Computed values

Calculations on Ge_db + H (site back-bonded to three Ge) near the interface of a GeO2 film on a Ge(001) substrate (1.4 Å on the germanium side of interface no. 2) with HSE06 (remark: one site in one model; shallow levels aren't counted; a lower structure may be missing) yield a single stable charge state over the full range of EF in the Ge gap of 0.00 e.